Calculations on ordered TaAs0.5P0.5 in #44 (+3% shear strain between [010] and [100]) with PBE yield a calculated E_gap of 0.00 eV.

With LDA, we obtain for an atomically thin sheet of Ge2S2SeTe (+1.6% biaxial strain in its plane) a calculated E_gap of 0.00 eV.

With GW (G₀W₀@PBE), we obtain for InN3Sc2 in #139 a calculated E_gap of 1.57 eV.

In experiments on WSi2 (hexagonal, P6222), the band gap is 0.4 eV (film, thermal gap from intrinsic region above 800 K, metastable phase, sheet resistivity vs temperature). With r2SCAN, we obtain for hexagonal WSi2 in P6222 (remark: doubtful: the gap is so narrow that the bands may be crossed or inverted) a calculated E_gap of 0.13 eV.

Calculations on O8Rb3Ta in #121 (-1.2% uniaxial strain along [100]) with PBEsol yield a calculated E_gap of 3.41 eV.

With LDA (VWN), we obtain for TaC in P63mc a calculated E_gap of 0.00 eV.

With PBE+D2, we obtain for Ge4SSe2Te in #8 a calculated E_gap of 0.61 eV.

Calculations on AlAsInSb in #160 (-1.5% uniaxial strain along [0001]) with PBE+D3(BJ) yield a calculated E_gap of 0.20 eV.